DFT results

monoclinic Li2Nb4O11 (#9) by HSE06 hybrid DFT → static dielectric constant κ 37.5
orthorhombic Y2Ti3O9 (#19) by r2SCAN meta-GGA → static dielectric constant κ 46.0